{"compound": "gas-phase reaction Mg(iBu)Cl → MgCl + iBu", "method": "a collision-limit estimate on ωB97M-V//PBE0-D3(BJ)", "remark": "not checked against measurements", "log10 k∞ (s⁻¹), upper bound, 200 °C": -10.0, "log10 k∞ (s⁻¹), upper bound, 300 °C": -5.0, "log10 k∞ (s⁻¹), upper bound, 400 °C": -1.4}
{"compound": "gas-phase reaction Hf(NMe2)(OH)3 → Hf(OH)3 + NMe2", "method": "a collision-limit estimate on ωB97M-V//PBE0-D3(BJ)", "remark": "not checked against measurements", "log10 k∞ (s⁻¹), upper bound, 200 °C": -22.8, "log10 k∞ (s⁻¹), upper bound, 300 °C": -15.6, "log10 k∞ (s⁻¹), upper bound, 400 °C": -10.5}
{"compound": "gas-phase reaction Ir(Me-amd)3 → Ir(Me-amd)2 + Me-amd", "system": "Me-amd: N,N'-dimethylacetamidinato", "method": "a collision-limit estimate on r2SCAN-D4//PBE0-D3(BJ)", "remark": "not checked against measurements", "log10 k∞ (s⁻¹), upper bound, 200 °C": -7.3, "log10 k∞ (s⁻¹), upper bound, 300 °C": -2.5, "log10 k∞ (s⁻¹), upper bound, 400 °C": 0.9}
{"compound": "gas-phase reaction Sc(OH)3 → Sc(OH)2 + OH", "method": "a collision-limit estimate on ωB97M(2)//PBE0-D3(BJ)", "remark": "not checked against measurements", "log10 k∞ (s⁻¹), upper bound, 200 °C": -40.4, "log10 k∞ (s⁻¹), upper bound, 300 °C": -30.4, "log10 k∞ (s⁻¹), upper bound, 400 °C": -23.3}
{"compound": "gas-phase reaction Ge(nPr)4 → Ge(nPr)3 + nPr", "method": "a collision-limit estimate on PBE0-D3(BJ)", "remark": "not checked against measurements", "log10 k∞ (s⁻¹), upper bound, 200 °C": -13.0, "log10 k∞ (s⁻¹), upper bound, 300 °C": -6.9, "log10 k∞ (s⁻¹), upper bound, 400 °C": -2.7}
{"compound": "gas-phase reaction SeMe(tBu) → SeMe + tBu", "method": "a collision-limit estimate on CCSD(T)//PBE0-D3(BJ)", "remark": "not checked against measurements", "log10 k∞ (s⁻¹), upper bound, 200 °C": -8.4, "log10 k∞ (s⁻¹), upper bound, 300 °C": -3.6, "log10 k∞ (s⁻¹), upper bound, 400 °C": -0.2}
{"compound": "gas-phase reaction InCl(NMe2)2 → InCl(NMe2) + NMe2", "method": "a collision-limit estimate on r2SCAN-D4//PBE0-D3(BJ)", "remark": "not checked against measurements; a structure keeps a stray imaginary mode", "log10 k∞ (s⁻¹), upper bound, 200 °C": 0.7, "log10 k∞ (s⁻¹), upper bound, 300 °C": 4.2, "log10 k∞ (s⁻¹), upper bound, 400 °C": 6.7}
{"compound": "gas-phase reaction RuCp(SiH3)(CO)2 → Ru(SiH3)(CO)2 + Cp", "method": "a collision-limit estimate on r2SCAN-D4//PBE0-D3(BJ)", "remark": "not checked against measurements", "log10 k∞ (s⁻¹), upper bound, 200 °C": -27.4, "log10 k∞ (s⁻¹), upper bound, 300 °C": -19.0, "log10 k∞ (s⁻¹), upper bound, 400 °C": -13.0}
{"compound": "gas-phase reaction Sb(tBu)3 → Sb(tBu)2 + tBu", "method": "a collision-limit estimate on PBE0-D3(BJ)", "remark": "not checked against measurements", "log10 k∞ (s⁻¹), upper bound, 200 °C": 1.3, "log10 k∞ (s⁻¹), upper bound, 300 °C": 4.7, "log10 k∞ (s⁻¹), upper bound, 400 °C": 7.1}
{"compound": "gas-phase reaction Ir(allyl)(C2H4)2 → Ir(C2H4)2 + allyl", "method": "a collision-limit estimate on PBE0-D3(BJ)", "remark": "not checked against measurements", "log10 k∞ (s⁻¹), upper bound, 200 °C": -9.1, "log10 k∞ (s⁻¹), upper bound, 300 °C": -4.1, "log10 k∞ (s⁻¹), upper bound, 400 °C": -0.6}
{"compound": "gas-phase reaction WO2(OMe)2 → WO2(OMe) + OMe", "method": "a collision-limit estimate on ωB97M(2)//PBE0-D3(BJ)", "remark": "not checked against measurements", "log10 k∞ (s⁻¹), upper bound, 200 °C": -29.8, "log10 k∞ (s⁻¹), upper bound, 300 °C": -21.2, "log10 k∞ (s⁻¹), upper bound, 400 °C": -15.2}
{"compound": "gas-phase reaction SeMe(OMe) → SeMe + OMe", "method": "a collision-limit estimate on ωB97M-V//PBE0-D3(BJ)", "remark": "not checked against measurements", "log10 k∞ (s⁻¹), upper bound, 200 °C": -5.7, "log10 k∞ (s⁻¹), upper bound, 300 °C": -1.6, "log10 k∞ (s⁻¹), upper bound, 400 °C": 1.3}
{"compound": "gas-phase reaction TaCl4(NHMe) → TaCl4 + NHMe", "method": "a collision-limit estimate on r2SCAN-D4//PBE0-D3(BJ)", "remark": "not checked against measurements", "log10 k∞ (s⁻¹), upper bound, 200 °C": -16.2, "log10 k∞ (s⁻¹), upper bound, 300 °C": -10.1, "log10 k∞ (s⁻¹), upper bound, 400 °C": -5.8}
{"compound": "the gas-phase reaction MoF3(OH)2 → MoF2(OH)2 + F", "method": "a collision-limit estimate on ωB97M-V//PBE0-D3(BJ)", "remark": "not checked against measurements", "log10 k∞ (s⁻¹), upper bound, 200 °C": -28.8, "log10 k∞ (s⁻¹), upper bound, 300 °C": -20.7, "log10 k∞ (s⁻¹), upper bound, 400 °C": -15.0}
{"compound": "gas-phase reaction Cu(iPr-fmd) → Cu + iPr-fmd", "system": "iPr-fmd: N,N'-diisopropylformamidinato", "method": "a collision-limit estimate on ωB97M(2)//PBE0-D3(BJ)", "remark": "not checked against measurements", "log10 k∞ (s⁻¹), upper bound, 200 °C": -13.8, "log10 k∞ (s⁻¹), upper bound, 300 °C": -8.4, "log10 k∞ (s⁻¹), upper bound, 400 °C": -4.6}
{"compound": "gas-phase reaction La(NEtMe)3 → La(NEtMe)2 + NEtMe", "method": "a collision-limit estimate on ωB97M-V//PBE0-D3(BJ)", "remark": "not checked against measurements", "log10 k∞ (s⁻¹), upper bound, 200 °C": -17.2, "log10 k∞ (s⁻¹), upper bound, 300 °C": -10.6, "log10 k∞ (s⁻¹), upper bound, 400 °C": -6.0}
{"compound": "the gas-phase reaction BCl2(NEt2) → BCl2 + NEt2", "method": "a collision-limit estimate on ωB97M-V//PBE0-D3(BJ)", "remark": "not checked against measurements", "log10 k∞ (s⁻¹), upper bound, 200 °C": -38.0, "log10 k∞ (s⁻¹), upper bound, 300 °C": -27.9, "log10 k∞ (s⁻¹), upper bound, 400 °C": -20.7}
{"compound": "the gas-phase reaction Al(allyl)Cl2 → AlCl2 + allyl", "method": "a collision-limit estimate on ωB97M-V//PBE0-D3(BJ)", "remark": "not checked against measurements", "log10 k∞ (s⁻¹), upper bound, 200 °C": -13.1, "log10 k∞ (s⁻¹), upper bound, 300 °C": -7.5, "log10 k∞ (s⁻¹), upper bound, 400 °C": -3.7}
{"compound": "gas-phase reaction Si(NH2)3(NMe2) → Si(NH2)2(NMe2) + NH2", "method": "a collision-limit estimate on ωB97M-V//PBE0-D3(BJ)", "remark": "not checked against measurements", "log10 k∞ (s⁻¹), upper bound, 200 °C": -33.0, "log10 k∞ (s⁻¹), upper bound, 300 °C": -23.8, "log10 k∞ (s⁻¹), upper bound, 400 °C": -17.4}
{"compound": "gas-phase reaction IrBr2 → IrBr + Br", "method": "a collision-limit estimate on ωB97M(2)//PBE0-D3(BJ)", "remark": "not checked against measurements; spin-orbit coupling is treated only roughly", "log10 k∞ (s⁻¹), upper bound, 200 °C": -20.9, "log10 k∞ (s⁻¹), upper bound, 300 °C": -14.3, "log10 k∞ (s⁻¹), upper bound, 400 °C": -9.7}
{"compound": "the gas-phase reaction Ti(MeCp)(NMe2)3 → Ti(MeCp)(NMe2)2 + NMe2", "method": "a collision-limit estimate on ωB97M(2)//PBE0-D3(BJ)", "remark": "not checked against measurements", "log10 k∞ (s⁻¹), upper bound, 200 °C": -11.9, "log10 k∞ (s⁻¹), upper bound, 300 °C": -6.3, "log10 k∞ (s⁻¹), upper bound, 400 °C": -2.4}
{"compound": "gas-phase reaction GaF3 → GaF2 + F", "method": "a collision-limit estimate on ωB97M-V//PBE0-D3(BJ)", "remark": "not checked against measurements", "log10 k∞ (s⁻¹), upper bound, 200 °C": -37.0, "log10 k∞ (s⁻¹), upper bound, 300 °C": -27.5, "log10 k∞ (s⁻¹), upper bound, 400 °C": -20.8}
{"compound": "gas-phase reaction [NbI5]2 → 2 NbI5", "method": "a collision-limit estimate on ωB97M-V//PBE0-D3(BJ)", "remark": "not checked against measurements; at the collision or kT/h limit", "log10 k∞ (s⁻¹), upper bound, 200 °C": 13.0, "log10 k∞ (s⁻¹), upper bound, 300 °C": 13.1}
{"compound": "the gas-phase reaction La(iPr-fmd)3 → La(iPr-fmd)2 + iPr-fmd", "system": "iPr-fmd: N,N'-diisopropylformamidinato", "method": "a collision-limit estimate on ωB97M(2)//PBE0-D3(BJ)", "remark": "not checked against measurements", "log10 k∞ (s⁻¹), upper bound, 200 °C": -31.5, "log10 k∞ (s⁻¹), upper bound, 300 °C": -22.1, "log10 k∞ (s⁻¹), upper bound, 400 °C": -15.5}